DFT results

## Cd15MgSe8Te8 (P3m1)
HSE06 results
calculated maximum bandgap in the neighbourhood of the Fermi energy: 1.116 eV
calculated HOMO-LUMO energy gap ΔEHL: 1.116 eV

## Cu3Au-type Cu3Pt, Li_Cu, 1 out of 24
SOGGA results
density of states N(E) averaged over approximately EF ± 0.4 eV: 0.476 states/eV per atom

## Zn2MgSrGe2 (P-3m1), (11-20) face, film 6.4 angstroms in thickness
LDA results
work function φ: 3.9 eV

## Ga2Mo3TiC2 (P3m1), Mn_Mo (site 2 of 3), 1 out of 12
r2SCAN results
energy of substitution: -0.2 eV

## Y5CaSe6 (C2/m), (010) face, film 18.1 angstroms in thickness
PBEsol results
work function φ: 2.9 eV

## Hg2CdSeTe2 (Cmc2_1), (010) face, film 11.7 angstroms in thickness
r²SCAN+D4 results
remark: doubtful: it includes the strain energy of another functional's geometry
surface formation energy: 0.3 J/m²

## Al2Co2RhIrTi2 (P-4m2), V_Rh[0], simulation box of 32 atoms
r2SCAN results
average outward displacement of the defect's nearest neighbors: -0.086 Å
maximum atomic displacement in the host lattice: 0.128 Å

## Hf3Mg5 (P4/mmm), In_Mg (site 3 of 3), 1 out of 20
r2SCAN results
density of states N(E) averaged over approximately EF ± 0.4 eV: 0.626 states/eV per atom